{"formula": "CsBiWO6", "sg": "Imma", "xc": "r²SCAN+U", "bulk modulus [GPa]": 106}
{"formula": "Ba₂ScInTe₅", "sg": "Cmc2₁", "xc": "r²SCAN+rVV10", "density [g/cm³]": 5.61, "energy above competing phases [meV/atom]": 6, "cohesive energy [eV/atom]": 4.11}
{"formula": "CsGdO₂", "sg": "P6₃/mmc", "xc": "hybrid DFT (HSE06)", "formation energy [eV per atom]": -2.61}
{"formula": "YNiRh₂B", "sg": "P4/mmm", "xc": "DFT (r2SCAN)", "density [g/cm³]": 8.70, "energy above competing phases [meV/atom]": -23, "states at Fermi level [per eV per atom]": 0.05}
{"formula": "Bi2Al4O9", "sg": "Pbam", "xc": "a fit to the RPA's screening (on r²SCAN's bands)", "inverse range of the screening [Å⁻¹]": 1.36}
{"formula": "Li₂GaAlO₄", "sg": "R-3m", "xc": "DFT (r2SCAN)", "hole self-trapping energy [eV]": 0.86, "depth of the self-trapped hole's level [eV]": 2.41}
{"formula": "FeGa3", "sg": "P42/mnm", "xc": "r²SCAN+rVV10", "density [g/cm³]": 7.16, "energy above competing phases [meV/atom]": -20, "cohesive energy [eV/atom]": 3.61}
{"formula": "Hf₂WC₃", "sg": "Immm", "xc": "DFT (r2SCAN)", "volume [Å³ per atom]": 11.6}
{"formula": "BaTi₆Tc₄Bi₂(001)", "sg": "P4/mmm", "xc": "DFT (r2SCAN)", "surface energy [J/m²]": 0.61}
{"formula": "InVO4", "sg": "I41/amd", "xc": "DFT (r2SCAN)", "magnetic moment [μB per atom]": 0.00}
{"formula": "Ba2La2Bi3", "sg": "R-3m", "xc": "r²SCAN+rVV10", "density [g/cm³]": 6.19, "energy above competing phases [meV/atom]": 134, "cohesive energy [eV/atom]": 4.02, "states at Fermi level [per eV per atom]": 0.18}
{"formula": "monazite-type NdVO₄", "xc": "DFT (r2SCAN)", "density [g/cm³]": 5.37, "energy above competing phases [meV/atom]": 32}